According to r2SCAN+rVV10 and r2SCAN, CuGaTeSe (Cc) has a strongest infrared line of 233 cm-1, a strongest infrared line's intensity of 172 km/mol, a total infrared intensity of 543 km/mol and a highest polar longitudinal frequency of 251 cm-1.
At the r2SCAN level, CaSc2S4 (Pnma) shows a strongest infrared line of 229 cm-1, a strongest infrared line's intensity of 1479 km/mol, a total infrared intensity of 5154 km/mol and a highest polar longitudinal frequency of 418 cm-1.